{"compound": "LiBSiO4", "space_group": "I-4, No. 82", "system": "Ni incorporated on the B sublattice, 1 in 5", "method": "GGA-PBEsol", "total spin moment ms of the cell [Bohr magnetons]": 3, "largest single-site spin moment (m_max) [Bohr magnetons]": 1.748}
{"compound": "L12 AlFe3 (111)", "system": "4.2 Å film", "method": "GGA-PBEsol", "net magnetization [μB/atom]": 1.78}
{"compound": "cadmium zinc mercury telluride (Cd2ZnHgTe4)", "space_group": "Cm, No. 8", "method": "GGA-PBEsol", "density [g cm⁻³]": 6.381, "mean distance to the closest neighbouring atom [angstrom]": 2.721, "lattice parameter a [angstrom]": 14.97, "cell parameter along the b axis [angstrom]": 4.513, "c lattice constant [angstrom]": 7.829, "conventional unit cell angle β [°]": 99.93}
{"compound": "MnP-type PdGe", "space_group": "Pnma", "system": "(010) surface, 3.6 Å film", "method": "GGA-PBE", "average DOS within approximately ±0.4 eV of the Fermi level [states/eV per atom]": 0.518}